FeBiO$_{3}$ (space group R3c), (11-20) surface plane, slab thickness = 8.2 Å by PET-OMat-S (machine-learned potential) (remark: not the ground state) -> surface energy σ 0.88 J m⁻²
InAlN2 (space group Cm) by r²SCAN -> length of lattice vector a 12.19 Å, b 3.306 Å, lattice constant c 7.921 Å, lattice angle β of the conventional cell 105.1 degrees
Ni$_{2}$CdO$_{4}$ (space group Fd-3m) by LDA -> net spin moment 0.25 μB per atom
WTe$_{2}$, neutral W vacancy in a sheet, 36-site supercell by LDA -> work function φ 4.43 eV
GaAuTe$_{2}$ (space group P3m1) by PBE+D3(BJ) -> density of electronic states g(E) within roughly 0.2 eV on either side of the Fermi level 0.358 states/eV per atom
Si$_{2}$CGe (space group P3m1) by PBE -> length of lattice vector a 3.468 Å, lattice constant c 5.978 Å
Cu$_{5}$Ni (space group P2/m), (0 0 1) surface plane, slab thickness = 12.5 Å by PBE -> work function φ 4.79 eV
WMoCuAl5 (space group P4/mmm, no. 123), Cu_Al^× (next to 8 Al and 4 W), 32-atom cell, from the pure elements by PBE -> formation energy 0.76 eV
Ru$_{2}$CrZr (space group P4/mmm), (1 1 0) surface plane, slab thickness = 8.9 Å by PBE -> net spin moment 0.50 μB per atom
GeSiO$_{4}$ (space group I4$_{1}$md), (1 1 0) surface plane, slab thickness = 4.3 Å by LDA -> computed min. direct gap 3.053 eV
CdSe, (10-10)-cut slab, ca. 15 Å thick, outermost selenium exchanged for sulfur by HSE06 -> computed band-gap energy 2.08 eV
Al$_{2}$GaSb$_{3}$ (space group Imm2), (0 1 0) surface plane, slab thickness = 13.0 Å by LDA -> IP 4.75 eV
PdSe$_{2}$ (space group Pa-3), (0 0 1) surface plane, slab thickness = 9.2 Å by PET-MAD-S 1.6 (machine-learned potential) -> surface energy σ 0.26 J m⁻²
AlSc$_{3}$YN$_{5}$ (space group R3m) by r²SCANh -> computed largest energy gap near the Fermi level 1.075 eV, computed highest occupied to lowest unoccupied eigenvalue gap 1.075 eV
Fe2PtNi (space group Pmmm), (110) surface, 8.5 Å film by PBEsol -> average nearest-neighbour interatomic distance 2.474 Å, geometric slab thickness excluding atomic radii 6.389 Å, shortest interatomic distance d$_{min}$ 2.426 Å
Lu2TaNbO8 (space group P2) by TPSS (remark: doubtful: it includes the strain energy of another functional's geometry) -> formation energy from the elements -3.18 eV/atom